## trigonal tin mercury sulfide SnHgS₂ (P3̄m1)
WC results
cell volume per atom: 24.9 Å^3/atom